First-principles data

r2SCAN+rVV10 gives an α-In2Se3/α-In2Se3 bilayer (top layer fourfold side up, bottom layer fourfold side down) undergoing interlayer translation from AbBcA BaCcB to AbBcA CbAaC (under a vertical pressure of 8 GPa, sites lettered from the bottom, anions in capitals) (remark: not checked against measurements; a layer's own planes slip at some shifts, so it may keep its form only by symmetry; the stacking is a saddle in r2SCAN+rVV10 once the layers' own planes may shear) a lattice const. (fixed to the 1L value) of 4.028 Å, a change in the electrostatic potential step (top vacuum minus bottom vacuum) of -127.7 mV and a magnitude of ΔP_2D/2 on switching (out-of-plane dipole per unit area) of 0.566 pC/m.